Mg-Ni-Rh compound Mg4NiRh in #65, -1% biaxial strain parallel to (010) by DFT-r2SCAN → unit-cell parameter a 4.314 angstrom, cell length b 10.50 angstrom, unit cell dimension c 4.382 angstrom, density 4.329 g/cm^3, mean nearest-neighbor separation 2.623 angstrom, shortest Rh–neighbor distance in the first coordination shell 2.628 angstrom